DFT (r2SCAN) gives the (001) surface of BaIn3Bi2 (space group C2/m) (7.9 Å film) a surface energy of 0.30 J/m².